DFT results

- Sn4Se5S3 in Cm, +3% uniaxial strain along [001]: MACE-MPA-0+D3(BJ) (machine-learned potential) energy relative to the unstrained structure 1.669 meV atom⁻¹, axial stress under uniaxial loading (tensile positive) 0.722 GPa
- B27 TiSi, +3.6% (001) biaxial strain: r2SCAN energy relative to the unstrained structure 35.08 meV atom⁻¹, average in-plane stress (tensile positive) 10.03 GPa